Formula, Case, Functional, Remark, Result
low-density amorphous InGaZnO4 (4.75 g/cm³), "In atom (bonded to 5 O; 3.48 Å from the defect) at an O vacancy holding two H (charge 0; as two H on metals; the missing O was bonded to 1 In and 3 Zn; nearest metals Zn at 1.9 Å, In at 2.0 Å, Zn at 2.1 Å, Zn at 2.9 Å and Zn at 3.1 Å)", r2SCAN, "such values missed their lab check, which had only other elements; a learned potential made the glass", ¹¹⁵In C_Q 241 MHz; EFG asymmetry parameter η 0.82
amorphous In2O3, "In atom (bonded to 5 O at 2.09 to 2.28 Å), defect-free, quenched sample 1", r2SCAN with semicore states, "such values missed their lab check, which had only other elements; a learned potential made the glass", ¹¹⁵In C_Q 302 MHz
"In-Ga-Zn oxide (amorphous, 4:2:3 metal atomic ratio)", "In atom (bonded to 6 O; 3.67 Å from the defect) at an O vacancy (charge +2; the missing O was bonded to 4 In; nearest metals In at 2.3 Å, In at 2.3 Å, In at 2.6 Å, In at 2.6 Å and In at 3.3 Å)", HSE06 on r2SCAN geometries, "such values missed their lab check, which had only other elements; a learned potential made the glass", ¹¹⁵In C_Q -300 MHz
"In-Ga-Zn oxide (amorphous, 1:3:6 metal atomic ratio)", "In atom (bonded to 5 O at 2.05 to 2.44 Å), defect-free, quenched sample 3", HSE06 on r2SCAN geometries, "such values missed their lab check, which had only other elements; a learned potential made the glass", ¹¹⁵In C_Q -396 MHz
a-InGaO (In:Ga = 3:1), "In atom (with a share of the trapped electrons; neighbours O at 2.11, 2.16 and 2.19 Å; nearest metal In at 2.77 Å; 4.14 Å from the defect) at interstitial H (charge -1; as a hydroxyl; nearest metals In at 2.4 Å, In at 2.5 Å, In at 2.6 Å, Ga at 2.9 Å and In at 2.9 Å)", r2SCAN, "such values missed their lab check, which had only other elements; a learned potential made the glass; it may ionize in a larger cell; metals trap two of the electrons, and in HSE06 such forms are almost never as stable as charge +1", ¹¹⁵In C_Q -463 MHz; EFG asymmetry parameter η 0.19
"In-Ga-Zn oxide (amorphous, 2:1:1 metal atomic ratio)", "In atom (bonded to 5 O; 3.18 Å from the defect) at interstitial H (charge +1; as a hydroxyl; nearest metals Zn at 2.5 Å, In at 2.7 Å, In at 2.8 Å, In at 3.2 Å and In at 3.2 Å)", LAK on r2SCAN geometries, "such values missed their lab check, which had only other elements; a learned potential made the glass", ¹¹⁵In C_Q -104 MHz
amorphous In-Ga oxide (In:Ga = 2:1), "In atom (neighbours O at 2.09, 2.12, 2.17, 2.18, 2.19 and 2.26 Å; nearest metal Ga at 2.87 Å; 2.56 Å from the defect) at interstitial H (charge +1; as a hydroxyl; nearest metals In at 2.6 Å, In at 2.6 Å, In at 2.9 Å, In at 3.2 Å and Ga at 3.4 Å)", HSE06 on r2SCAN geometries, "such values missed their lab check, which had only other elements; a learned potential made the glass", ¹¹⁵In C_Q -150 MHz; EFG asymmetry parameter η 0.61
"In-Ga-Zn oxide (amorphous, 4:1:1 metal atomic ratio)", "In atom (bonded to 5 O; 3.50 Å from the defect) at an O vacancy holding one H (charge -1; as H on metal; the missing O was bonded to 2 In, 1 Ga and 1 Zn; nearest metals Zn at 1.8 Å, In at 1.8 Å, Zn at 2.5 Å, In at 2.7 Å and In at 3.5 Å)", r2SCAN, "such values missed their lab check, which had only other elements; a learned potential made the glass; it may ionize in a larger cell; metals trap two of the electrons, and in HSE06 such forms are almost never as stable as charge +1", ¹¹⁵In C_Q -239 MHz; EFG asymmetry parameter η 0.82
a-InZnO (In:Zn = 1:1), "In atom (bonded to 5 O; 3.70 Å from the defect) at interstitial H (charge -1; as H on metal; nearest metals Zn at 1.7 Å, Zn at 1.8 Å, In at 2.8 Å, Zn at 2.9 Å and Zn at 3.1 Å)", r2SCAN, "such values missed their lab check, which had only other elements; a learned potential made the glass; usually not the lowest form at this charge", ¹¹⁵In C_Q -123 MHz; EFG asymmetry parameter η 0.46
"In-Ga-Zn oxide (amorphous, 10:1:1 metal atomic ratio)", "In atom (bonded to 5 O; 2.80 Å from the defect) at interstitial H (charge +1; as a hydroxyl; nearest metals In at 2.7 Å, In at 2.7 Å, In at 2.8 Å, In at 2.8 Å and In at 2.9 Å)", HSE06 on r2SCAN geometries, "such values missed their lab check, which had only other elements; a learned potential made the glass", ¹¹⁵In C_Q -225 MHz
amorphous In-Ga-Zn oxide (In:Ga:Zn = 3:1:1), "In atom (bonded to 5 O; to 6 O without the defect; 2.52 Å from the defect) at an O vacancy (charge +2; the missing O was bonded to 2 In, 1 Ga and 1 Zn; nearest metals Zn at 2.1 Å, In at 2.5 Å, In at 2.5 Å, Ga at 2.7 Å and In at 3.5 Å)", LAK on r2SCAN geometries, "such values missed their lab check, which had only other elements; a learned potential made the glass; includes a lasting rearrangement of the glass", ¹¹⁵In C_Q 116 MHz
amorphous In-Ga-Zn oxide (In:Ga:Zn = 5:1:3), "In atom (bonded to 6 O; 3.85 Å from the defect) at interstitial H (charge -1; as H on metal; nearest metals Zn at 1.7 Å, In at 1.8 Å, Zn at 2.6 Å, Zn at 3.1 Å and Ga at 3.2 Å)", HSE06 on r2SCAN geometries, "such values missed their lab check, which had only other elements; a learned potential made the glass; usually not the lowest form at this charge", ¹¹⁵In C_Q 161 MHz